LuCuO<sub>2</sub> (space group R-3m) by r2SCAN+U+rVV10 → calculated electronic band gap 2.99 eV
PdTi<sub>7</sub>Ge<sub>16</sub>O<sub>48</sub> (space group P2), start: r²SCAN by GW (G0W0 from r2SCAN) → calculated electronic band gap 4.06 eV
AgAl<sub>4</sub>O<sub>7</sub> (space group C2/m) by HSE06 → calculated electronic band gap 1.32 eV
GaAsO4 (space group P2/c) by HSE06 → calculated electronic band gap 3.74 eV
Zn<sub>2</sub>Pt<sub>3</sub>O<sub>8</sub> (space group P4<sub>3</sub>32) by HSE06 → calculated electronic band gap 2.48 eV
NaBiSiO<sub>5</sub> (space group P-1) by HSE06 → calculated electronic band gap 2.71 eV
Ca3Ta4O12F2 (space group R-3m) by HSE06 → calculated electronic band gap 5.11 eV
Zn<sub>4</sub>PS<sub>2</sub>Br (space group Pc) by HSE06 → calculated electronic band gap 3.06 eV